We ran rev-vdW-DF2 on the reaction Ru(acac)2(CO)2* → Ru(acac)2(CO)* + CO* on Ru(0001) precovered with 7.5 H per nm² (1.59 nm² cell, acac: acetylacetonate) and found that its TS Ru···C distance (bond cleavage) is 2.54 Å, its magnitude of the TS imaginary frequency with the slab atoms held fixed is 102 cm^-1, its net charge on the adsorbate at the saddle point (Bader partitioning) is -1.04 e and its zero-point energy correction to the forward activation energy is -0.02 eV.

We ran rev-vdW-DF2 on the reaction Ru(dmbd)(CO)2* → Ru(CO)2* + dmbd* on Al-terminated RuAl(100) (dmbd: 2,3-dimethylbutadiene) (remark: the saddle is mainly another motion than the bond's breaking) and found that its TS Ru···C distance (bond cleavage) is 2.60 Å, its magnitude of the TS imaginary frequency with the slab atoms held fixed is 7 cm^-1, its net charge on the adsorbate at the saddle point (Bader partitioning) is -3.03 e and its zero-point energy correction to the forward activation energy is -0.05 eV.